Simulation summary

## Er2FeSi2 in C2/m, (20-1) surface
DFT-r2SCAN results
adsorption energy of F by r2SCAN: -2.785 eV

## rhombohedral Mn5Al8(10-11)
DFT-r2SCAN results
adsorption energy of F by r2SCAN: -2.068 eV

## rhombohedral Zr2Nb3Re in R-3m
DFT-r2SCAN results
adsorption energy of F by r2SCAN: -2.937 eV

## cubic ordered W0.75Mo0.25(110) in Fm-3m
DFT-r2SCAN results
adsorption energy of F by r2SCAN: -1.273 eV

## cubic Hf4N(111) in Pm-3m, slab: large
DFT-r2SCAN results
adsorption energy of F by r2SCAN: -3.072 eV

## UNiIr in Imma, (110) surface
DFT-r2SCAN results
adsorption energy of F by r2SCAN: -2.197 eV

## trigonal Hf6N(0001) in P-31m, slab: large
DFT-r2SCAN results
adsorption energy of F by r2SCAN: -3.009 eV

## orthorhombic Dy2Ni2Zn(010) in Cmmm
DFT-r2SCAN results
adsorption energy of F by r2SCAN: -2.714 eV

## orthorhombic Mg2HfTi2N5(105) in Immm, slab: large
DFT-r2SCAN results
adsorption energy of F by r2SCAN: -2.205 eV

## hexagonal YPt3Al2(11-20) in P63/mmc, slab: large
DFT-r2SCAN results
adsorption energy of F by r2SCAN: -2.203 eV

## Ni2AlO4 in Fd-3m, (100) surface
DFT-r2SCAN results
adsorption energy of F by r2SCAN: -0.375 eV

## TaNiB in Cmcm
DFT-r2SCAN results
adsorption energy of F by r2SCAN: -1.04 eV